Computed values

Compound  Symmetry  Case  Theory  Result  experimental value
LaNiLi  P-62m  ε = -3.6% along [0001], all other strain components zero  DFT-r2SCAN  calculated bandgap energy 0.0 eV  -
HfO2  P42/nmc  -  DFT-r2SCAN  calculated bandgap energy 5.3 eV  HfO2 (amorphous): band gap = 5.7 eV (electron energy loss spectroscopy)
Sc2Pt8GaSb  R3m  under an applied pressure of 12 GPa  DFT-PBEsol  a-axis length 5.163 angstrom; c-axis lattice parameter 25.43 angstrom; theoretical density 15.63 g cm⁻³; mean nearest-neighbor separation 2.671 angstrom; d_min(Sc–first shell) 2.873 angstrom; largest Sc–ligand distance in the first coordination shell 3.349 angstrom  -
Pb3Si5  Amm2  -  MACE-MPA-0 (machine-learned potential)  K0 46 GPa  -
Ni2SeS  P-6m2  applied [1-100]–[0001] shear of +5.4%  rSCAN  Fermi-surface average of vF 3.649 10⁵ m/s  -
Li2ZnCdP2  P-4m2  -  PBE+D3(BJ)  calculated bandgap energy 0.9 eV  -
SnS2  -  sheet  DFT-PBEsol  electron affinity (EA) 5.2 eV  -
Cs2AgSbI6  P4/mmm  under an applied pressure of 6 GPa  DFT-PBE  (V − V0)/V0 -19.64 %  -